[r2SCAN on r2SCAN+rVV10 geometries] bare Si0.5Ge0.5(100), with buckled dimers (p(2×2)), Ga atom (in C2H6Ga; bonded to 2 C, and to Ge of the surface) of reacted GaMe3 (split into C2H6Ga (on Ge) and CH3 (on Si)), coverage 0.82 per nm² (remark: one random arrangement of the alloy; other products may be lower): ground-state QTAIM charge of Ga = 0.99 e, Bader charge of Ga with the core hole (hole charge included) = 1.02 e, number of electrons gained by the adsorbate on core-hole formation from Bader analysis, which overestimates the charge transfer = 0.64